First-principles data

Crystal; Symmetry; Case; Functional; Remark; Result
Li₂MnSnSe₄; I-4; (110) plane strained biaxially by +1.5%; DFT-r2SCAN; -; "largest atomic spin magnetic moment 4.378 μB; E_strained − E_unstrained 2.175 meV per atom; mean biaxial stress (tension positive) 0.933 GPa"
Fe₆Co₂Pt₃Ni; Amm2; -; EAM (force field); -; volume 11.9 Å^3/atom
CdHg₂S₂Se; C2; -; AK13; -; hole effective mass mh* harmonically averaged over directions 1.145 mₑ
NiAu; R-3m; -; DFT (LDA); -; volume 13.7 Å^3/atom
VNO2F6; Cmmm; -; LDA+U; doubtful: it relaxed to a cell whose proportions differ from the given one's by over 8%; hole effective mass mh* harmonically averaged over directions 4.591 mₑ
magnesium boron nitride (Mg₃BN₃); P4/mmm; (100) plane strained biaxially by -0.75%; SOGGA11; -; "E_strained − E_unstrained 1.204 meV per atom; mean biaxial stress (tension positive) -2.214 GPa"
Cd2Hg3ZnS6; P3m1; -; DFT-PBEsol; -; "G_VRH 17.53 GPa; Young's modulus E in the Hill approximation 48.07 GPa; c11 83.78 GPa; c12 51.49 GPa; c13 46.00 GPa; c33 106.1 GPa"
CdCr₂VO₆; R3; ordering with R3 symmetry, 100% of pairs unlike; DFT-r2SCAN; -; "length of lattice vector a 5.126 Å; c 13.73 Å; density 5.793 g/cc; avg. NN distance rNN 1.959 Å"